compound	case	functional	remark	result
Ta6 cluster on Ti(0001)	most stable cluster geometry obtained, surface reaction not included	DFT-PBEsol	the same calculation in r2SCAN+rVV10 missed its lab check; the program warned about an electronic state; the slab's magnetism may be an artefact	binding energy per atom against isolated adatoms (positive if bound) 1.20 eV; energy to detach one atom as an isolated adatom 1.41 eV; energy per atom relative to the bulk metal 0.87 eV; binding energy per atom against free atoms (positive if bound) 8.06 eV; energy to split into adsorbed clusters of 4 and 2 atoms 1.63 eV; energy to split into adsorbed clusters of 3 and 3 atoms 0.82 eV
pseudomorphic Ta on bare TiN(111), ending in Ti	-	RPBE	the same calculation in r2SCAN+rVV10 missed its lab check on wetting; the slab's magnetism may be an artefact	energy per atom to add monolayer 1 from the unstrained bulk metal (negative if it wets) 0.22 eV; energy per atom to add monolayer 2 from the unstrained bulk metal 0.01 eV; energy per atom to add monolayer 3 from the unstrained bulk metal 0.10 eV; change in surface energy from the first monolayer, against the bulk metal 0.45 J/m²; binding energy per atom of the first monolayer against free atoms (positive if bound) 7.26 eV
amorphous oxide with a metal composition of In:Ga:Zn = 1:1:2	O atom (bonded to 4 Zn at 1.93 to 2.11 Å), quenched structure 1, no defects	LAK on r2SCAN geometries	such values missed their lab check; a learned potential made the glass	quadrupole coupling C_Q of ¹⁷O 2.04 MHz
gas-phase dissociative ionization e⁻ + TaEtCl4 → TaEtCl3⁺ (rearranged) + Cl + 2 e⁻	-	PBE0-D3(BJ)//ωB97X-D3(BJ)	not checked against measurements	thermochemical threshold energy at 0 K 10.48 eV
a-InGaZnO$_{4}$ with OH coverage of 6.9 nm⁻²	Cl atom (in Cl2HOZr; bonded to Zr; accepting an H bond from O; one of 2 alike) of the adsorbed product of the step O-ZrCl3* + H2O → O-ZrCl2(OH)* + HCl (earlier: ZrCl4 binds at O-H and loses Cl as HCl), adsorbed at a surface density of 0.86 × 10¹⁴ per cm²	HSE06 ΔSCF on r2SCAN+rVV10 geometries	its lab check passed, but had no case like this; one small patch, and a learned potential made the glass; the surface is metastable, as it has a lower form; the product may have lower forms	core-level Cl 2p3/2 binding energy (from the vacuum level of the adsorbate-free surface, calibrated to one measured line) 202.95 eV
elementary step CHCHCHC* + * → CHCHC* + CH* on Ru(0001)	-	r2SCAN+rVV10//rev-vdW-DF2	the same calculation in rev-vdW-DF2 missed its lab check	activation barrier from the adsorbed reactant 0.87 eV
sinoite (Si$_{2}$N$_{2}$O)	P on the Si site (PSi), charge -2, spin 1/2, about C1 symmetry, nucleus: Si with 1 O at 1.62 Å and 3 N at 1.72 to 1.74 Å, 2.74 Å from the atom with the most spin	DFT-HSE06	this charge is never the stable one	net spin on the atom (in its Voronoi cell) 0.006 electrons; net s spin on the atom (in its PAW sphere) 0.001 electrons; net p spin on the atom (in its PAW sphere) 0.001 electrons; net d spin on the atom (in its PAW sphere) 0.001 electrons
(100)-oriented Si$_{0.5}$Ge$_{0.5}$ (2×1 reconstruction, starting termination of one H per dimer atom, subsequent HF uptake of 1.6 nm⁻²)	recoil ejection of F from the surface, F coordinated to 1 Si of the surface, topmost atom 0.23 Å higher, F kicked straight out along the normal, lateral cell area 1.22 nm², 0 K	r2SCAN molecular dynamics	not checked against measurements	outward kinetic energy left to the F once it has escaped (estimated after a recoil of 7.8 eV) 0.11 eV; outward kinetic energy left to the F once it has escaped (estimated after a recoil of 9.096 eV) 1.84 eV